gas-phase protolysis Pt(MeCp)(CH3)3 + CH3CH2OH → Pt(CH3CH2O)(MeCp)(CH3)2 + CH4 / PBE0-D3(BJ)//ωB97X-D3(BJ) (remark: the same calculation in ωB97M-V missed its lab check on activation energies) / enthalpy of activation at 298 K (singlet pathway, from separated reactants) 162.1 kJ mol⁻¹
the gas-phase protolysis IrF6 + H2O2 → Ir(OOH)F5 + HF / ωB97M-V//ωB97X-D3(BJ) (remark: this method missed its lab check on activation energies; strong spin-orbit coupling is left out) / activation enthalpy ΔH‡ at 298 K (quartet pathway, relative to isolated reactants) -10.3 kJ mol⁻¹
gas-phase conversion of Ta(CH3)3Cl2 to Ta(CH3)2BrCl2 via protonolysis by HBr with release of CH4 / PBE0-D3(BJ)//ωB97X-D3(BJ) (remark: the same calculation in ωB97M-V missed its lab check on activation energies) / enthalpy of activation at 298 K (singlet pathway, from separated reactants) 16.2 kJ mol⁻¹
gas-phase ligand-exchange reaction RuOF4 + SiCl4 → RuOClF3 + SiCl3F / ωB97M-V//ωB97X-D3(BJ) (remark: not checked against measurements) / enthalpy of activation at 298 K (singlet pathway, from separated reactants) 55.9 kJ mol⁻¹
gas-phase metathesis reaction Ti(N(CH3)2)4 + SiH(CH3)3 ⟶ TiH(N(CH3)2)3 + Si(CH3)3(N(CH3)2) / PBE0-D3(BJ)//ωB97X-D3(BJ) (remark: not checked against measurements; a lower saddle may exist) / enthalpy of activation at 298 K (singlet pathway, from separated reactants) 63.0 kJ mol⁻¹
gas-phase conversion of SiCl(CH3)3 to SiCl(CH3)2(OCH2CH3) via protonolysis by CH3CH2OH with release of CH4 / CCSD(T)//ωB97X-D3(BJ) (remark: the same calculation in ωB97M-V missed its lab check on activation energies) / enthalpy of activation at 298 K (singlet pathway, from separated reactants) 158.8 kJ mol⁻¹
abstraction reaction Pt(CH3)2(CO)2 + O → Pt(CH2)(CH3)(CO)2 + OH in the gas phase / PW6B95-D3(BJ)//ωB97X-D3(BJ) (remark: the same calculation in ωB97M-V missed its lab check on activation energies) / TS enthalpy relative to isolated reactants (triplet surface, T = 298 K) -3.6 kJ mol⁻¹
gas-phase oxygen transfer WCp2 + N2O → WOCp2 + N2 / PBE0-D3(BJ)//ωB97X-D3(BJ) (remark: the same calculation in ωB97M-V missed its lab check on activation energies; spin-contaminated; strong spin-orbit coupling is left out; a far lower saddle may exist) / enthalpy of activation at 298 K (singlet pathway, from separated reactants) 45.1 kJ mol⁻¹
gas-phase ligand-exchange reaction Mo(CH3)2F4 + Al(CH3)3 → Mo(CH3)3F3 + Al(CH3)2F / ωB97M-V//ωB97X-D3(BJ) (remark: not checked against measurements; a lower saddle may exist) / enthalpy of activation at 298 K (singlet pathway, from separated reactants) -33.7 kJ mol⁻¹
gas-phase conversion of MoF6 to Mo(PH2)F5 via protonolysis by PH3 with release of HF / PW6B95-D3(BJ)//ωB97X-D3(BJ) (remark: the same calculation in ωB97M-V missed its lab check on activation energies) / enthalpy of activation at 298 K (singlet pathway, from separated reactants) 120.3 kJ mol⁻¹
the gas-phase abstraction GeH4 + O → GeH3 + OH / PW6B95-D3(BJ)//ωB97X-D3(BJ) (remark: the same calculation in ωB97M-V missed its lab check on activation energies) / TS enthalpy relative to isolated reactants (triplet surface, T = 298 K) -10.4 kJ mol⁻¹
insertion reaction Sn(CH3)4 + SiHCl → Sn(SiHClCH3)(CH3)3 in the gas phase / ωB97M-V//ωB97X-D3(BJ) (remark: this method missed its lab check on activation energies) / enthalpy of activation at 298 K (singlet pathway, from separated reactants) 19.5 kJ mol⁻¹
gas-phase [Cu(iPr-amd)] + Cl ⟶ [Cu(CH3CH(CH3)NC(CH2)NCH(CH3)CH3)] + HCl, iPr-amd: N,N'-diisopropylacetamidinate / PW6B95-D3(BJ)//ωB97X-D3(BJ) (remark: the same calculation in ωB97M-V missed its lab check on activation energies; a lower saddle may exist) / ΔH‡(298 K) relative to separated reactants on the doublet surface -28.0 kJ mol⁻¹
gas-phase reaction of (1,3-butadiene)(cyclopentadienyl)rhodium with CH3CH2OH to form Rh(CH2CHCHCH2)(CH3CH2O) and cyclopentadiene / PBE0-D3(BJ)//ωB97X-D3(BJ) (remark: the same calculation in ωB97M-V missed its lab check on activation energies; the saddle lies below the separated products) / enthalpy of activation at 298 K (singlet pathway, from separated reactants) 124.3 kJ mol⁻¹
the gas-phase protolysis Si(CH3)4 + PH3 → CH3Si(CH3)2PH2 + CH4 / r²SCAN-D4//ωB97X-D3(BJ) (remark: the same calculation in ωB97M-V missed its lab check on activation energies) / enthalpy of activation at 298 K (singlet pathway, from separated reactants) 263.5 kJ mol⁻¹
Ir(acac)(CO)2 + GeH4 → IrH(GeH3)(acac)(CO)2 (oxidative addition, gas phase), acac: acetylacetonate / PBE0-D3(BJ)//ωB97X-D3(BJ) (remark: the same calculation in ωB97M-V missed its lab check on activation energies) / enthalpy of activation at 298 K (singlet pathway, from separated reactants) 63.4 kJ mol⁻¹
gas-phase silyl group transfer between WOF4 and SiH2Cl2 producing WO(SiHCl2)F3 and HF / ωB97M-V//ωB97X-D3(BJ) (ωB97X-V for some structures) (remark: not checked against measurements) / enthalpy of activation at 298 K (singlet pathway, from separated reactants) 206.5 kJ mol⁻¹
the gas-phase protolysis SiF4 + PH3 → PH2SiF3 + HF / PBE0-D3(BJ)//ωB97X-D3(BJ) (remark: the same calculation in ωB97M-V missed its lab check on activation energies) / enthalpy of activation at 298 K (singlet pathway, from separated reactants) 214.1 kJ mol⁻¹
insertion reaction SiH2Cl2 + GeH2 → GeH2ClSiH2Cl in the gas phase / PBE0-D3(BJ)//ωB97X-D3(BJ) (remark: the same calculation in ωB97M-V missed its lab check on activation energies) / enthalpy of activation at 298 K (singlet pathway, from separated reactants) -12.7 kJ mol⁻¹
gas-phase conversion of Ta(CH3)3(NH2)Cl to Ta(CH3)3(NH2)2 via protonolysis by NH3 with release of HCl / ωB97M-V//ωB97X-D3(BJ) (remark: this method missed its lab check on activation energies; the saddle lies below the separated products; a lower saddle may exist) / enthalpy of activation at 298 K (singlet pathway, from separated reactants) 62.2 kJ mol⁻¹
gas-phase ligand-exchange reaction Ti(CH3)Cl3 + SiH(CH3)3 → TiH(CH3)Cl2 + SiCl(CH3)3 / ωB97M-V//ωB97X-D3(BJ) (remark: not checked against measurements) / enthalpy of activation at 298 K (singlet pathway, from separated reactants) 96.9 kJ mol⁻¹
the gas-phase protolysis MoH2(EtCp)2 + N2H4 → MoH2(NH2NH)(EtCp) + EtCpH, EtCpH: 1-ethylcyclopentadiene / ωB97M-V//ωB97X-D3(BJ) (remark: this method missed its lab check on activation energies) / enthalpy of activation at 298 K (singlet pathway, from separated reactants) 158.0 kJ mol⁻¹
gas-phase protolysis Ru(MeCp)2 + HCOOH → Ru(HCOO)(MeCp) + MeCpH, MeCpH: 1-methylcyclopentadiene / r²SCAN-D4//ωB97X-D3(BJ) (remark: the same calculation in ωB97M-V missed its lab check on activation energies; the saddle lies below the separated products) / enthalpy of activation at 298 K (singlet pathway, from separated reactants) 152.7 kJ mol⁻¹
gas-phase conversion of TaI5 to Ta(CH3CH2O)I4 via protonolysis by CH3CH2OH with release of HI / ωB97M-V//ωB97X-D3(BJ) (remark: this method missed its lab check on activation energies) / enthalpy of activation at 298 K (singlet pathway, from separated reactants) -13.2 kJ mol⁻¹
silylation Co(acac)2 + SiH2Cl2 → Co(SiHCl2)(acac) + acacH in the gas phase, Hacac: acetylacetone (enol), acac: acetylacetonate / r²SCAN-D4//ωB97X-D3(BJ) (remark: not checked against measurements; the saddle lies below the separated products) / activation enthalpy ΔH‡ at 298 K (quartet pathway, relative to isolated reactants) 115.1 kJ mol⁻¹
the gas-phase protolysis MoO2Br2 + CH3SH → MoO2(CH3S)Br + HBr / ωB97M-V//ωB97X-D3(BJ) (remark: this method missed its lab check on activation energies) / enthalpy of activation at 298 K (singlet pathway, from separated reactants) 61.3 kJ mol⁻¹
gas-phase insertion Ti(N(CH3)2)2Cl2 + SiF2 → Ti(N(CH3)2)2(SiClF2)Cl / PBE0-D3(BJ)//ωB97X-D3(BJ) (remark: the same calculation in ωB97M-V missed its lab check on activation energies; a lower saddle may exist) / enthalpy of activation at 298 K (singlet pathway, from separated reactants) -34.3 kJ mol⁻¹
MoOCl3(g) + (CH3)3CNH2(g) → MoO((CH3)3CNH)Cl2(g) + HCl(g) / PW6B95-D3(BJ)//ωB97X-D3(BJ) (remark: the same calculation in ωB97M-V missed its lab check on activation energies) / ΔH‡(298 K) relative to separated reactants on the doublet surface 18.9 kJ mol⁻¹
formation of SiH(CH2CH3)2(N(CH3)2) and ZnH(C2H5) by gas-phase ligand metathesis of SiH2(CH2CH3)(N(CH3)2) with Zn(C2H5)2 / PBE0-D3(BJ)//ωB97X-D3(BJ) (remark: not checked against measurements) / enthalpy of activation at 298 K (singlet pathway, from separated reactants) 70.6 kJ mol⁻¹
gas-phase protolysis Hf(N(CH3)2)4 + CH3CH(CH3)OH → Hf(CH3CH(CH3)O)(N(CH3)2)3 + HN(CH3)2 / PW6B95-D3(BJ)//ωB97X-D3(BJ) (remark: the same calculation in ωB97M-V missed its lab check on activation energies) / enthalpy of activation at 298 K (singlet pathway, from separated reactants) -43.7 kJ mol⁻¹
homogeneous gas reaction AlH(CH3)2 + CF3 → Al(CH3)2 + CHF3 (abstraction route) / PBE0-D3(BJ)//ωB97X-D3(BJ) (remark: the same calculation in ωB97M-V missed its lab check on activation energies) / ΔH‡(298 K) relative to separated reactants on the doublet surface -2.5 kJ mol⁻¹
the gas-phase oxidative addition RhH(PF3)3 + NH3 → RhH2(NH2)(PF3)3 / ωB97M-V//ωB97X-D3(BJ) (remark: this method missed its lab check on activation energies; the saddle lies below the product) / enthalpy of activation at 298 K (singlet pathway, from separated reactants) 127.2 kJ mol⁻¹